Simulation summary

Compound & Symmetry & Theory & Remark & Mixing energy relative to Pt2CuAl and Ag2CuAl in the P4/mmm structure [meV per atom] \\
\hline
AgPtCuAl & No. 47 & HISS & doubtful: the cell and its end members may not have kept one structure & 17.29 \\